Simulation summary

Calculations on Ni<sub>2</sub>AuAg in No. 225 with LDA yield a C<sub>12</sub> of 193.1 GPa, a C<sub>44</sub> of 116.5 GPa, a maximum atom-resolved spin moment of 0.109 μB and a Hill-averaged Poisson ratio of 0.391.
Calculations on FeCoSi<sub>2</sub> in No. 123 with PBEsol yield a C<sub>12</sub> of 164.9 GPa, a C<sub>13</sub> of 220.0 GPa, a C<sub>33</sub> of 316.5 GPa, a C<sub>44</sub> of 84.57 GPa, a maximum atom-resolved spin moment of 0.542 μB and a Hill-averaged Poisson ratio of 0.369.